First-principles data

Within PBEsol, a neutral Li interstitial in body-centered cubic elemental lithium (54-atom cell) is found to have a density of states within about 0.4 eV of the Fermi level of 0.476 states/eV per atom.